Relaxed structures from a DFT study of Cu on Al's site at the Al core of the 30° Shockley partial in AlAs (F-43m)

They can include metastable forms and reference structures, such as a clean host or a free molecule. Learned potentials proposed many of the starting structures, and made any amorphous part.

The defect in the dipole's cell (Al287As288Cu, charge -2), relaxed in r2SCAN:
576
Lattice="21.4726 -19.6914 0.9582 20.3661 19.6914 -0.876 0 0 16.0645" pbc="T T T"
As 12.514 9.412 -0.377
Al 14.849 10.226 -0.258
Al 28.779 10.281 -0.314
As 17.215 6.137 -0.205
As 24.195 6.142 -0.167
Al 19.539 6.953 -0.169
Al 26.506 6.967 -0.221
As 19.518 9.413 -0.188
As 26.476 9.425 -0.231
Al 21.841 10.235 -0.181
As 14.875 12.689 -0.239
As 21.85 12.694 -0.15
Al 17.207 13.51 -0.162
Al 24.171 13.522 -0.176
As 21.954 2.861 -0.084
Al 17.271 3.676 -0.135
Al 24.263 3.684 -0.104
As 17.269 15.969 -0.081
As 24.215 15.98 -0.101
Al 19.605 16.803 -0.051
Al 15.087 0.403 0.037
Al 22.084 0.404 0.038
As 12.785 -0.418 0.1
As 26.853 -0.399 0.087
Al 29.199 0.454 0.074
Al 26.935 -2.86 0.25
Al 12.937 -2.865 0.263
As 29.345 -6.957 0.388
As 31.698 -3.592 0.401
Al 10.694 -6.102 0.466
Al 31.669 -6.077 0.483
As 10.634 -3.644 0.473
As 8.401 -6.968 0.596
Al 6.174 -2.878 0.718
Al 34.072 -2.803 0.782
As 6.356 -0.42 0.856
Al 4.061 0.413 0.94
As 34.183 -0.382 1.085
As 41.253 -0.426 1.062
Al 38.962 0.407 1.109
As 4.252 2.876 1.196
Al 6.612 3.673 1.269
As 6.658 6.142 1.367
Al 34.557 3.787 1.458
As 34.607 6.23 1.497
Al 9.005 6.922 1.546
Al 11.346 10.255 1.608
As 11.405 2.792 1.663
As 32.303 2.995 1.717
As 13.699 6.119 1.709
Al 29.959 7.032 1.652
As 29.939 9.475 1.672
Al 13.729 3.647 1.785
Al 27.72 3.699 1.846
As 20.711 6.137 1.846
As 27.667 6.158 1.78
Al 16.028 6.943 1.789
Al 23.027 6.956 1.839
As 16.02 9.408 1.763
As 22.999 9.413 1.824
Al 18.349 10.228 1.817
Al 25.315 10.238 1.786
As 18.367 12.69 1.846
As 25.312 12.691 1.821
As 18.461 2.862 1.891
As 25.422 2.863 1.91
Al 20.775 3.678 1.909
Al 20.694 13.514 1.867
As 20.749 15.974 1.947
Al 23.078 16.813 1.929
As 16.302 -0.415 2.045
As 23.27 -0.42 2.048
Al 18.6 0.405 2.028
Al 25.574 0.406 2.027
Al 11.594 0.35 2.132
Cu 32.316 0.686 2.102
As 18.764 -16.819 2.185
Al 21.078 -15.99 2.156
As 21.147 -13.526 2.238
Al 21.145 -6.145 2.247
As 21.089 -3.688 2.178
Al 16.417 -2.869 2.187
Al 23.405 -2.875 2.189
As 30.275 -0.393 2.232
Al 16.545 -12.67 2.292
Al 23.472 -12.708 2.251
As 16.543 -10.219 2.32
As 23.495 -10.245 2.28
Al 18.855 -9.411 2.277
Al 25.825 -9.436 2.326
As 18.831 -6.957 2.259
As 25.819 -6.971 2.301
Al 14.174 -6.145 2.326
As 14.119 -3.695 2.264
As 28.122 -3.685 2.291
Al 11.889 -9.408 2.432
As 11.865 -6.959 2.444
Al 28.148 -6.149 2.372
Al 30.456 -2.835 2.37
As 30.496 -10.285 2.467
As 32.837 -6.956 2.517
Al 7.256 -6.167 2.631
Al 9.563 -2.845 2.594
Al 35.179 -6.162 2.716
As 7.271 -3.727 2.71
As 35.231 -3.703 2.784
Al 37.581 -2.884 2.886
As 2.869 -0.413 2.939
Al 7.49 0.401 2.924
Al 0.569 0.413 3.002
Al 35.46 0.4 3.043
As 37.766 -0.425 3.08
As 9.648 -0.524 3.239
As 7.769 2.854 3.292
As 35.69 2.861 3.401
Al 33.43 7.019 3.513
Al 10.154 3.571 3.601
Al 31.113 3.868 3.63
As 10.174 6.067 3.588
As 12.512 9.407 3.641
As 31.095 6.292 3.666
Al 12.502 6.924 3.692
Al 28.781 10.255 3.704
As 14.955 2.843 3.824
As 17.215 6.134 3.812
As 24.193 6.138 3.847
Al 19.538 6.95 3.848
Al 26.502 6.969 3.791
As 19.517 9.409 3.828
As 26.472 9.421 3.786
Al 14.844 10.229 3.759
Al 21.839 10.23 3.836
As 14.866 12.699 3.779
Al 24.165 13.516 3.843
As 21.949 2.858 3.928
As 28.864 2.882 3.853
Al 17.272 3.674 3.881
Al 24.253 3.681 3.908
As 21.846 12.689 3.867
Al 17.201 13.514 3.854
As 17.255 15.976 3.937
As 24.202 15.974 3.922
As 19.794 -0.417 4.041
Al 22.092 0.402 4.039
Al 19.592 16.806 3.963
As 12.899 -0.442 4.136
As 26.642 -0.436 4.088
Al 15.171 0.39 4.069
Al 28.905 0.408 4.058
As 22.224 -16.814 4.158
Al 17.616 -15.99 4.206
Al 24.561 -15.995 4.17
As 17.605 -3.693 4.193
As 24.578 -3.704 4.221
Al 19.91 -2.872 4.172
As 17.675 -13.526 4.284
As 24.629 -13.53 4.259
Al 19.99 -12.705 4.253
Al 26.967 -12.723 4.328
As 26.994 -10.254 4.348
As 20.006 -10.244 4.282
Al 15.374 -9.417 4.335
Al 22.326 -9.43 4.284
As 15.352 -6.968 4.32
As 22.31 -6.97 4.264
Al 24.633 -6.162 4.294
Al 17.659 -6.147 4.264
Al 12.979 -2.891 4.295
Al 26.899 -2.883 4.261
As 13.063 -10.23 4.414
As 29.338 -6.964 4.407
As 31.695 -3.64 4.419
Al 29.33 -9.442 4.453
Al 10.733 -6.205 4.506
Al 31.671 -6.119 4.503
As 10.71 -3.777 4.541
As 8.409 -6.995 4.617
Al 6.154 -2.875 4.743
Al 34.049 -2.859 4.774
Al 32.079 0.661 4.834
As 6.273 -0.412 4.91
Al 3.999 0.419 4.987
As 34.258 -0.398 5.057
As 41.201 -0.418 5.066
Al 38.894 0.414 5.117
As 4.238 2.878 5.224
Al 6.598 3.677 5.293
Al 34.554 3.736 5.411
As 6.653 6.144 5.392
As 34.578 6.186 5.498
As 32.239 2.977 5.588
Al 9.002 6.92 5.563
Al 11.346 10.25 5.628
As 11.388 2.758 5.674
As 13.692 6.1 5.724
Al 29.945 7.028 5.697
As 29.938 9.465 5.704
Al 13.727 3.623 5.797
Al 27.696 3.705 5.842
As 27.653 6.16 5.8
Al 16.023 6.933 5.804
As 16.016 9.401 5.776
As 22.996 9.406 5.842
Al 18.345 10.222 5.832
Al 25.311 10.224 5.806
As 25.301 12.675 5.839
As 18.472 2.861 5.906
As 25.404 2.861 5.928
Al 20.783 3.678 5.928
As 20.714 6.135 5.863
Al 23.029 6.951 5.856
As 18.362 12.684 5.858
Al 20.688 13.509 5.881
Al 23.057 16.808 5.944
As 30.206 -0.386 6.027
Al 18.656 0.407 6.049
As 20.734 15.969 5.957
As 16.38 -0.428 6.064
As 23.224 -0.429 6.081
Al 11.604 0.313 6.107
Al 25.509 0.405 6.078
As 18.743 -16.817 6.207
Al 21.065 -15.991 6.175
As 21.078 -3.697 6.196
Al 16.455 -2.883 6.205
Al 23.392 -2.883 6.209
As 21.139 -13.527 6.255
Al 16.523 -12.695 6.302
Al 23.466 -12.71 6.268
As 16.528 -10.24 6.334
As 23.491 -10.246 6.297
Al 18.842 -9.425 6.292
Al 25.822 -9.437 6.348
As 18.822 -6.968 6.276
As 25.816 -6.971 6.319
Al 14.199 -6.176 6.344
Al 21.136 -6.153 6.264
As 14.168 -3.727 6.279
As 28.112 -3.682 6.304
Al 30.441 -2.83 6.345
Al 28.146 -6.149 6.392
As 30.495 -10.288 6.485
Al 11.908 -9.477 6.452
As 11.912 -7.05 6.463
As 32.837 -6.962 6.542
Al 7.247 -6.202 6.644
Al 9.564 -3.025 6.604
Al 35.171 -6.145 6.732
As 7.24 -3.762 6.726
As 35.204 -3.67 6.815
Al 37.559 -2.872 6.902
As 2.808 -0.418 6.96
Al 0.526 0.418 7.004
Al 7.348 0.404 6.989
As 37.663 -0.403 7.095
As 9.538 -0.626 7.22
Al 35.346 0.462 7.187
As 7.774 2.837 7.311
As 35.624 2.905 7.434
Al 33.432 6.976 7.54
Al 10.17 3.567 7.62
As 10.173 6.061 7.602
Al 31.106 3.729 7.656
As 31.115 6.183 7.66
Al 12.504 6.922 7.706
As 12.512 9.404 7.657
Al 28.775 10.248 7.727
As 14.969 2.846 7.835
As 17.219 6.135 7.826
Al 26.499 6.957 7.82
As 19.516 9.409 7.844
As 26.47 9.41 7.807
Al 14.843 10.229 7.769
As 14.866 12.698 7.784
As 28.835 2.885 7.854
Al 17.285 3.675 7.894
Al 24.259 3.68 7.938
As 24.19 6.136 7.87
Al 19.542 6.95 7.864
Al 21.838 10.227 7.854
As 21.839 12.685 7.883
Al 17.2 13.512 7.863
Al 24.158 13.509 7.859
As 17.251 15.974 7.939
As 24.182 15.965 7.934
Al 15.22 0.395 8.047
Al 29.004 0.443 7.998
As 21.954 2.857 7.953
Al 19.584 16.806 7.974
As 12.967 -0.464 8.066
As 19.797 -0.42 8.085
As 26.714 -0.419 8.073
Al 22.089 0.401 8.085
As 22.212 -16.812 8.174
Al 17.584 -15.988 8.222
Al 24.549 -15.987 8.193
As 17.614 -3.7 8.224
As 24.579 -3.697 8.238
Al 19.916 -2.876 8.198
As 17.658 -13.525 8.302
As 24.623 -13.525 8.277
Al 19.977 -12.706 8.268
As 19.999 -10.245 8.3
Al 22.321 -9.429 8.301
As 15.357 -6.985 8.349
As 22.307 -6.969 8.282
Al 17.662 -6.156 8.289
Al 24.632 -6.158 8.312
Al 13.015 -2.919 8.289
Al 26.901 -2.872 8.278
Al 26.965 -12.729 8.355
As 13.065 -10.272 8.448
As 26.994 -10.258 8.369
Al 15.371 -9.437 8.358
As 29.338 -6.962 8.424
As 31.682 -3.608 8.423
Al 29.329 -9.441 8.47
Al 10.756 -6.304 8.492
Al 31.666 -6.096 8.514
As 10.781 -3.9 8.499
As 8.407 -7.006 8.633
Al 6.126 -2.884 8.758
Al 34.039 -2.816 8.835
As 6.175 -0.422 8.96
Al 3.925 0.429 9.003
As 41.187 -0.419 9.066
Al 38.894 0.416 9.104
As 34.179 -0.366 9.199
As 4.233 2.88 9.24
Al 6.611 3.646 9.327
As 6.657 6.121 9.414
Al 34.532 3.752 9.495
As 34.582 6.199 9.543
Al 9.003 6.914 9.581
Al 11.344 10.255 9.641
As 11.442 2.799 9.687
As 32.226 3.015 9.667
As 13.708 6.128 9.738
Al 29.964 6.995 9.691
As 29.946 9.439 9.707
As 9.601 -0.632 9.805
Al 13.761 3.661 9.809
As 27.667 6.143 9.818
Al 16.036 6.949 9.817
As 16.02 9.413 9.789
Al 18.348 10.23 9.847
Al 25.315 10.229 9.823
As 18.472 2.862 9.926
Al 20.786 3.678 9.949
Al 27.726 3.685 9.897
As 20.715 6.136 9.881
Al 23.031 6.952 9.879
As 22.999 9.409 9.859
As 18.359 12.691 9.873
As 25.309 12.682 9.851
Al 20.684 13.512 9.896
As 30.073 -0.435 10.017
Al 11.804 0.369 10.037
As 25.426 2.856 9.952
As 20.725 15.971 9.972
Al 23.046 16.807 9.959
As 16.352 -0.421 10.092
As 23.267 -0.423 10.104
Al 18.638 0.407 10.081
Al 25.571 0.401 10.088
As 18.728 -16.816 10.211
Al 21.051 -15.987 10.186
As 21.086 -3.692 10.222
Al 16.452 -2.877 10.226
Al 23.401 -2.878 10.231
As 21.132 -13.525 10.268
Al 16.524 -12.69 10.331
Al 23.459 -12.708 10.285
As 23.487 -10.246 10.313
Al 18.844 -9.421 10.315
As 18.825 -6.964 10.302
As 25.81 -6.976 10.335
Al 21.14 -6.15 10.286
As 14.165 -3.72 10.304
As 28.096 -3.697 10.321
As 16.531 -10.235 10.362
Al 25.818 -9.439 10.364
Al 14.195 -6.173 10.362
Al 28.138 -6.157 10.408
Al 30.418 -2.842 10.366
Al 32.21 0.666 10.352
As 30.495 -10.291 10.5
Al 11.91 -9.48 10.48
As 11.909 -7.05 10.497
Al 9.596 -3.021 10.451
As 32.836 -6.953 10.551
Al 7.255 -6.185 10.658
Al 35.179 -6.16 10.746
As 7.265 -3.741 10.725
As 35.232 -3.698 10.821
Al 37.586 -2.885 10.921
Al 7.547 0.334 10.924
As 2.765 -0.42 10.976
Al 0.493 0.423 11.023
As 37.802 -0.431 11.117
Al 35.508 0.377 11.193
As 7.831 2.788 11.322
As 35.657 2.856 11.455
Al 10.201 3.57 11.642
As 10.183 6.065 11.615
Al 33.435 7.013 11.578
Al 31.154 3.825 11.73
As 31.109 6.258 11.703
Al 12.509 6.932 11.722
As 12.513 9.413 11.672
Al 28.788 10.246 11.734
As 17.219 6.139 11.841
Al 26.513 6.959 11.835
As 26.478 9.414 11.82
Al 14.847 10.229 11.787
As 14.869 12.694 11.806
As 14.963 2.857 11.855
As 28.901 2.86 11.891
Al 17.281 3.679 11.911
As 24.201 6.134 11.886
Al 19.541 6.954 11.879
As 19.517 9.413 11.858
Al 21.838 10.233 11.868
As 21.843 12.691 11.895
Al 17.202 13.512 11.886
Al 24.162 13.518 11.869
As 24.198 15.973 11.937
As 21.962 2.858 11.971
Al 24.271 3.675 11.958
As 17.259 15.972 11.97
Al 19.592 16.806 12
As 12.88 -0.436 12.115
As 19.802 -0.412 12.11
As 26.717 -0.423 12.127
Al 15.155 0.402 12.065
Al 22.111 0.403 12.106
Al 29.019 0.386 12.083
As 22.203 -16.809 12.183
Al 17.591 -15.993 12.244
Al 24.545 -15.986 12.206
As 17.607 -3.687 12.249
Al 19.913 -2.869 12.22
As 17.667 -13.528 12.322
As 24.622 -13.523 12.291
Al 19.982 -12.706 12.288
As 20.003 -10.244 12.318
Al 22.324 -9.428 12.319
As 22.311 -6.967 12.301
Al 24.635 -6.155 12.33
Al 17.659 -6.143 12.31
As 24.585 -3.697 12.259
Al 12.981 -2.892 12.292
Al 26.907 -2.873 12.304
Al 26.967 -12.729 12.367
As 26.997 -10.256 12.382
Al 15.373 -9.415 12.382
As 15.351 -6.963 12.375
As 29.346 -6.956 12.437
As 31.704 -3.592 12.434
As 13.065 -10.235 12.488
Al 29.333 -9.437 12.485
Al 10.734 -6.206 12.491
Al 31.674 -6.084 12.529
As 10.716 -3.775 12.48
As 8.413 -7.001 12.641
Al 6.146 -2.866 12.764
Al 34.089 -2.853 12.841
As 6.23 -0.406 12.889
Al 3.964 0.423 12.97
Al 32.303 0.667 12.955
As 41.22 -0.421 13.118
As 34.447 -0.447 13.242
Al 38.929 0.414 13.165
As 4.246 2.876 13.24
Al 6.629 3.631 13.322
As 6.663 6.113 13.415
Al 34.577 3.753 13.502
As 34.6 6.203 13.556
Al 9.006 6.915 13.592
As 11.436 2.806 13.713
As 32.29 3.001 13.712
Al 29.967 7.022 13.737
As 29.944 9.468 13.738
Al 11.344 10.259 13.658
As 9.457 -0.552 13.77
Al 13.749 3.663 13.83
As 13.707 6.131 13.754
As 27.675 6.147 13.838
Al 16.035 6.95 13.835
As 16.023 9.413 13.807
Al 25.315 10.235 13.835
As 18.463 2.864 13.942
Al 27.75 3.684 13.897
As 20.713 6.137 13.895
Al 23.03 6.955 13.888
As 22.999 9.412 13.872
Al 18.351 10.23 13.864
As 18.369 12.691 13.892
As 25.308 12.687 13.863
Al 20.695 13.515 13.913
As 25.444 2.86 13.973
Al 20.779 3.678 13.962
As 20.749 15.974 13.99
Al 23.077 16.812 13.973
As 16.296 -0.409 14.113
As 23.291 -0.416 14.134
As 30.321 -0.353 14.09
Al 11.635 0.354 14.087
Al 18.6 0.408 14.09
Al 25.605 0.404 14.14
As 18.741 -16.814 14.235
Al 21.061 -15.987 14.206
As 21.091 -3.686 14.238
Al 16.421 -2.865 14.243
Al 23.407 -2.872 14.25
As 21.142 -13.524 14.287
Al 16.537 -12.681 14.347
Al 23.467 -12.705 14.302
As 23.496 -10.241 14.329
Al 18.85 -9.414 14.331
As 18.829 -6.958 14.316
As 25.826 -6.963 14.349
Al 21.144 -6.144 14.302
As 14.123 -3.687 14.324
As 28.137 -3.669 14.335
As 16.538 -10.227 14.377
Al 25.826 -9.429 14.377
Al 14.174 -6.139 14.381
Al 28.157 -6.136 14.422
Al 30.468 -2.796 14.387
As 30.496 -10.291 14.514
Al 11.891 -9.408 14.502
As 11.867 -6.958 14.52
Al 9.544 -2.853 14.467
As 32.834 -6.949 14.57
Al 7.253 -6.174 14.663
As 7.263 -3.736 14.731
Al 35.181 -6.168 14.77
As 35.233 -3.714 14.856
Al 37.579 -2.88 14.946
Al 7.543 0.372 14.899
As 2.857 -0.416 14.995
Al 0.567 0.416 15.05
As 37.791 -0.423 15.164
Al 35.499 0.425 15.294
As 7.808 2.82 15.347
As 35.675 2.893 15.491
As 10.179 6.075 15.634
Al 33.437 7.02 15.579
Al 10.181 3.583 15.651
As 31.132 6.205 15.716
Al 12.508 6.931 15.739
Al 31.186 3.747 15.779
As 14.95 2.858 15.874
As 28.904 2.888 15.92
As 19.781 -0.414 16.106
As 22.225 -16.811 16.198
Al 24.563 -15.992 16.214
Al 19.904 -2.869 16.228
Al 17.609 -15.983 16.268
As 17.681 -13.519 16.338
As 24.631 -13.527 16.305
Al 19.994 -12.7 16.304
As 20.013 -10.238 16.332
Al 22.333 -9.421 16.333
As 22.322 -6.96 16.314
Al 17.654 -6.141 16.319
Al 24.647 -6.145 16.343
As 17.596 -3.686 16.254
As 24.607 -3.683 16.271
Al 26.972 -12.728 16.37
As 26.999 -10.255 16.392
Al 15.371 -9.409 16.39
As 15.345 -6.957 16.379
As 13.06 -10.222 16.482
Al 29.333 -9.437 16.499
